{"compound": "hydroxylated monoclinic ZrO2(-111) with 4.5 bridging OH nm⁻²", "system": "reaction C4H10O3P* + H2 → BuPO3H2 + H* at a full inhibitor layer of butylphosphonic acid (bound by BuPO3H2 + OH* → PC4H10O3* + H2O; 4.5 per nm²), 1.33 nm² supercell", "method": "HSE06-D3(BJ)//r2SCAN+rVV10", "remark": "r2SCAN+rVV10 missed its lab check on layers' densities and losses; other bonds change too; the reference surface relaxed to a lower form", "adsorbed-product state energy with respect to the isolated reactants [eV]": 2.63, "ΔE_rxn (separated reactants → separated products) [eV]": 3.45, "by-product desorption energy [eV]": 0.82}
{"compound": "gas-phase reaction CuCl(N2) → CuCl + N2", "method": "a collision-limit estimate on PBE0-D3(BJ)", "remark": "not checked against measurements", "log10 of the upper-bound first-order rate constant (s⁻¹) in the high-pressure limit at 200 °C": 5.2, "log10 of the upper-bound first-order rate constant (s⁻¹) in the high-pressure limit at 300 °C": 7.3, "log10 of the upper-bound first-order rate constant (s⁻¹) in the high-pressure limit at 400 °C": 8.7}
{"compound": "amorphous Ta2O5 with 4.7 OH per nm²", "system": "reaction MoCl5 → MoCl4* + Cl* at a full inhibitor layer of butanethiol (bound by BuSH + OH* → C4H9S* + H2O; 3.1 per nm²), 1.27 nm² cell", "method": "optB88-vdW//r2SCAN+rVV10", "remark": "not checked against measurements; an unconfirmed saddle; one patch of a glass that a learned potential made; other bonds change too; the slab has a lower form", "apparent barrier (transition state vs. separated reactants) [eV]": -0.24}
{"compound": "Ni2Si", "space_group": "Pnma", "system": "P on Si's site", "method": "LAK + defect scattering theory", "remark": "not checked against measurements", "average residual resistivity per at.% over crystal directions, dilute limit [μΩ cm per at.%]": 4.29}
{"compound": "gas-phase dissociation HfCl2(OMe)⁻ → HfCl(OMe)⁻ + Cl", "method": "ωB97M-V//ωB97X-D3(BJ)", "remark": "not checked against measurements", "E_diss at 0 K [eV]": 5.31}
{"compound": "AlNi", "space_group": "Pm-3m", "system": "freestanding [111]-oriented nanowire, 1.27 nm in diameter,, 54 atoms per unit cell, composition Al27Ni27", "method": "PBEsol on rescaled r2SCAN geometries", "remark": "this method missed its lab check on elements' work functions", "electron work function [eV]": 4.73}
{"compound": "vacancy-compensated Be-doped Pca2₁ ZrO2, Be on 3.12% of cation sites and vacancies on 1.56% of O sites", "system": "fully relaxed Zr31BeO63 supercell, one special quasi-random structure", "method": "r2SCAN+rVV10", "remark": "not checked against measurements", "unit-cell parameter a [Å]": 5.270, "lattice constant b [Å]": 5.077, "unit-cell edge c [Å]": 5.073}
{"compound": "Si0.5Ge0.5(100)-(2×1):H (one H per dimer atom)", "system": "etch step (*GeH)(*Si)2SiH + H2O(g) → (*Si)2SiH(OH) + *GeH2 (H2O breaking the Si-Ge dimer bond), scission of the 2.46 Å bond at the Si center initially coordinated by one H (1.49 Å), two Si (2.35, 2.36 Å) and one Ge (2.46 Å), 1.22 nm² cell", "method": "r2SCAN+rVV10", "remark": "one random arrangement of the alloy; so low a frequency is only rough", "lower bound on the magnitude of the TS imaginary frequency [cm⁻¹]": 182}
{"compound": "gaseous MoCl2(CO)3", "system": "name: tricarbonyldichloromolybdenum", "method": "PBE0-D3(BJ)//ωB97X-D3(BJ)", "remark": "a ground state's spin is unsure", "E(triplet) − E(singlet) [eV]": 0.07}
{"compound": "reaction CoCp(CO)2* → Co(cyclo[CCHCHCHCH])(CO)2* + H* on Co/Si-terminated CoSi(100)", "method": "rev-vdW-DF2", "remark": "this method puts whole depositions too far uphill", "reaction energy at infinite separation of the adsorbed species [eV]": -0.24}
{"compound": "reaction MoH* → Mo* + H* on Mo/N-terminated β-Mo2N(001)", "method": "RPBE//rev-vdW-DF2", "remark": "this method puts whole depositions too far uphill", "reaction energy at infinite separation of the adsorbed species [eV]": 0.26}
{"compound": "amorphous SiN:H containing 20 at.% hydrogen (modeled as Si44N62H26)", "system": "reaction Si-H + H2 → Si-H + H2 of one molecule with one Si-H bond, lowest-lying among such bonds considered", "method": "r2SCAN on r2SCAN+rVV10 geometries", "remark": "the same calculation in r2SCAN+rVV10 missed its lab check on reaction energies; the glass is a bond-switching model; an exchange, so it measures only a rearrangement of the glass", "energy change on reaction (starting from the free gas and the empty glass, by-product lost to the gas phase, negative if energetically favoured) [eV]": 0.00}
{"compound": "amorphous oxide with a metal composition of In:Ga:Zn = 5:1:3", "system": "O atom (bonded to 2 In and 1 Zn; 3.12 Å from the defect) at interstitial H (charge +1; as a hydroxyl; nearest metals Zn at 2.4 Å, In at 2.7 Å, In at 2.9 Å, In at 2.9 Å and In at 2.9 Å)", "method": "r2SCAN", "remark": "not checked against measurements; a learned potential made the glass; includes a lasting rearrangement of the glass; without the cell's charged background, about 0.2 eV higher per unit of positive charge; with the core hole its sign may differ", "O 1s binding energy shift in the initial-state approximation, relative to the O mean in the pristine film [eV]": -0.66, "ΔE_B(O 1s, initial state) with respect to the same site in the defect-free cell [eV]": -0.10}
{"compound": "amorphous HfO2 between TiN(001) electrodes with 5.2 more O per nm²", "system": "O atom (bonded to 1 B at 1.38 Å and 2 Hf at 2.15 to 2.26 Å; bonded to the added B; 3.5 Å into the amorphous HfO2 from the electrode's outer plane) at interstitial B (2.4 Å into the amorphous HfO2 from the electrode's outer plane) in a stack", "method": "PBEsol ΔSCF on r2SCAN geometries", "remark": "atoms' shifts narrowly missed their lab check; one small model of the interface; the stack has a lower, rebuilt form; includes a wider rearrangement of the stack; the shift's zero is unsure by a few tenths of an eV", "O 1s core-level shift (CLS) referenced to the average binding energy 3 to 5.5 Å from the metal in amorphous HfO2 with the defect absent [eV]": 1.29, "O 1s core-level shift in the initial-state approximation, referenced to the average over sites 3–5.5 Å from the metal in defect-free a-HfO2 [eV]": 0.75, "O 1s final-state shift relative to the mean line of defect-free amorphous HfO2 between 3 and 5.5 Å from the metal [eV]": 0.54}
{"compound": "ZnGaInO4", "space_group": "P2/m", "system": "Sn–vacancy defect pair (Sn_Ga–Vac_Zn), Ga and Zn ordered in rows, charge 0, spin 1/2, about C1 symmetry, nucleus: O with 3 In at 2.20 to 2.22 Å, with the most spin", "method": "HSE06", "remark": "this charge is never the stable one", "a_iso(¹⁷O) [MHz]": -49.8, "¹⁷O axial hyperfine parameter b with A∥ = a + 2b [MHz]": -124, "oxygen-17 quadrupole coupling constant (QCC) [MHz]": -13.8, "asymmetry of the EFG tensor": 0.01, "Voronoi atomic spin population ρ [electrons]": 0.844, "integrated s spin density inside the atomic PAW sphere [electrons]": 0.013}
{"compound": "complexation reaction [Sb(OH)3] + C2H8O7P2 ⇌ [Sb(C2H6O7P2)(OH)(H2O)] + H2O in aqueous medium", "system": "ligand, in any protonation state: 1-hydroxyethane-1,1-diphosphonate", "method": "ωB97M-V/SMD//B3LYP-D4 with no outer waters", "remark": "not checked against measurements, and ωB97M-V/SMD's mean absolute error on binding constants is 8.1 log units", "log K at 25 °C": 7.3, "Δ_rG° at 25 °C [kJ/mol]": -41.6}
{"compound": "2H-WS2", "space_group": "P63/mmc", "system": "interstitial Ni, in the growth that favours it most, with chemical potentials relative to the elements of 0 eV for Ni", "method": "r2SCAN+rVV10 with HSE06 band edges", "remark": "a lower state may be missing; not checked against measurements", "defect formation energy of the +1 charge state for E_F at the valence band edge [eV]": 0.52, "defect formation energy of the 0 charge state for E_F at the valence band edge [eV]": 0.64, "defect formation energy at mid-gap [eV]": 0.64}
{"compound": "reaction Pt(acac)2(g) + 3 SiH2Cl2(g) → PtSi(s) + 2 CH3C(O)CHCCH2(g) + 2 SiCl2(g) + H2(g) + 2 HCl(g) + 2 H2O(g)", "system": "acac: acetylacetonate", "method": "rev-vdW-DF2", "remark": "this method missed its lab check, putting depositions too far uphill", "E_elec(products) − E_elec(reactants) [eV]": 5.16, "ΔG at 200 °C with each gas at 1 bar [eV]": 0.99, "ΔG at 300 °C with each gas at 1 bar [eV]": 0.19, "ΔG at 400 °C with each gas at 1 bar [eV]": -0.62}
{"compound": "reaction Cu(acac)2* → Cu(acac)* + acac* on Al-terminated θ-CuAl2(001) precovered with 10.9 O per nm²", "system": "1.83 nm² cell, acac: acetylacetonate", "method": "RPBE//rev-vdW-DF2", "remark": "the surface itself rearranges; the layer rearranges into a lower form than its reference; an adsorbed state may be short-lived; it may split as it lands; the layer has a lower arrangement that the search missed; counts from the reactant's rearranged layer; the top may be too high, as its layer is in a higher form than the reactant's; only an estimate, as no saddle converged; further bonds break past the saddle", "transition-state energy relative to the adsorbed reactant [eV]": 1.06}
{"compound": "neutral Zn atom interacting with a neutral I atom in vacuum", "system": "pair energy minus the sum of the isolated-atom energies, lowest state found", "method": "scalar-relativistic PBE0", "remark": "not checked against measurements", "pair interaction energy at an interatomic distance of 0.7 Å [eV]": 751.9, "pair interaction energy at an interatomic distance of 0.8 Å [eV]": 456.8, "pair interaction energy at an interatomic distance of 0.9 Å [eV]": 277.6, "pair interaction energy at an interatomic distance of 1 Å [eV]": 170.6, "pair interaction energy at an interatomic distance of 1.1 Å [eV]": 107.1, "pair interaction energy at an interatomic distance of 1.2 Å [eV]": 68.67}
{"compound": "N on O's site in amorphous In-Ga oxide (In:Ga = 1:1)", "system": "at an O site originally bonded to Ga at 1.88 Å, Ga at 1.90 Å, In at 2.18 Å", "method": "HISS", "remark": "a learned potential made the glass; not checked against measurements, and a related check on crystals missed; a single hole may be bound too weakly; one site in one model; may include the glass's own relaxation", "effective correlation energy U [eV]": -0.89}
{"compound": "the gas-phase dissociative ionization e⁻ + AlOF → AlO + F⁺ + 2 e⁻", "method": "r2SCAN-D4//ωB97X-D3(BJ)", "remark": "not checked against measurements", "0 K thermochemical limit for the reaction [eV]": 23.32}
{"compound": "SiH4 on a Si(100)-(2×1) slab whose dimers each hold one OH and one H, with all OH on the same side of the row", "system": "0.85 intact molecules per nm²", "method": "HSE06-D3//r2SCAN+rVV10", "remark": "not checked against measurements", "adsorption energy, defined as E(adsorbate/surface) − E(surface) − E(free adsorbate) [eV]": -0.33}
{"compound": "a-Al2O3 surface covered with fluorine at 7.2 atoms/nm²", "system": "reaction F* + MoOCl4 → Cl* + MoOFCl3, 1.11 nm² supercell, gas pressure 10 Pa", "method": "transition-state theory on HSE06-D3(BJ)//r2SCAN+rVV10", "remark": "r2SCAN+rVV10 missed its lab check on sticking probabilities; a lower path may exist; one patch of a glass that a learned potential made; the slab has a lower form", "log10 of the reverse rate constant in s⁻¹ at 250 °C": 11.1, "decadic logarithm of the reaction probability per incident molecule at 250 °C": -3.1}